Simulation summary

According to HSE, neutral interstitial C in Pt3Se4 [R-3m] (28-atom supercell, Se-rich conditions) (remark: doubtful: it includes the strain energy of another functional's geometry) has a defect formation energy of 4.4 eV.
At the PET-MAD-S 1.6 (machine-learned potential) level, Pd2CuAl3 [P4/mmm] shows a lowest optical phonon at the zone centre (negative if imaginary) of 94.23 cm⁻¹.
According to r2SCAN+D3(BJ), a neutral vanadium-on-Ti antisite defect in VTiTaO6 [P42nm] (36-site supercell) has a net spin moment of the cell of 9 μB and a largest spin moment on one atom of 1.545 μB.
According to r2SCAN+D3(BJ)-ATM, a neutral vacancy on the Te sublattice (site 3 of 3) in Hf2TiSe3Te3 [P3m1] (pure-element reservoirs, 36-atom supercell) has a defect formation energy of 2.7 eV.
At the r2SCAN+D3(BJ) level, a neutral Hf-on-Sn antisite defect (site 1 of 2) in HfSnS4 [P3m1] (48-site supercell) shows a calculated widest gap near the Fermi level of 0.905 eV and a calculated gap between filled and empty levels of 0.905 eV.
At the rev-vdW-DF2 level, Nb3TaC3 [Cmcm] shows a density of states within about 0.4 eV of the Fermi level of 0.462 states/eV per atom.
At the HSE level, the (001) facet of Sc3SeS2 [Immm] (16.7 Å slab) shows a calculated band gap of 0.0 eV.
At the r²SCAN level, a Ge-for-Al substitution (site 6 of 7) in GaAl7P3As5 [Pm] (on 1 of 14 sublattice sites) shows a substitution energy of 2.2 eV.
At the HSE level, ordered K0.5Na1.5O [Imma] shows a density of 2.091 g/cm³, a mean distance to the nearest neighbour of 2.337 Å, a lattice constant a of 7.332 Å, a lattice constant b of 7.399 Å, a lattice constant c of 8.199 Å and a mean distance from K to its 3 nearest neighbours of 2.573 Å.
At the OFR2 level, Ge3Bi2S6 [R3m] shows a density of states within about 0.4 eV of the Fermi level of 0.186 states/eV per atom.
According to GGA-PBEsol, the (100) facet of SrCuRhSb2 [P4/nmm] (9.1 Å slab) has a calculated band gap of 0.0 eV.
At the GGA-PBEsol level, a Mn-for-Cr substitution in CrAl [Fd-3m] (on 1 of 16 sublattice sites) (remark: doubtful: the moment doesn't fit the electron count, so bands are partly filled on this k-mesh) shows a calculated gap between filled and empty levels of 0.000 eV and a calculated widest gap near the Fermi level of 0.219 eV.